crystal, symmetry, functional, formation energy [eV per atom]
Ba2Pt3Ga5, #72, r²SCAN, -0.79
NiRhAs6, #59, r²SCAN, -0.33
Zr6FeBi2, P-62m, LDA, -0.38
TiPtGa, P63/mmc, r²SCAN, -0.89
BaSb2O6, #162, r²SCAN, -2.07
Sr2Ca3Pb3, #193, r²SCAN, -0.64
BaMnGaF7, #15, r²SCAN+U, -3.37
CaZn2F6, #60, r²SCAN, -3.14
MgHgZn2S4, #121, r²SCAN+rVV10, -0.94
NbCo2B4, #71, r²SCAN, -0.48
CsNa5As2, #156, r²SCAN+rVV10, -0.49
CuMg2AlSe4, #31, r²SCAN, -1.10
Nb5GaSn2, #140, r²SCAN+rVV10, -0.34
Ba7Mg2Mn3V2O20, #166, r²SCAN+U, -2.83
La3Al4Si6, #164, r²SCAN, -0.52
AgCuSe4, #19, rev-vdW-DF2, 0.02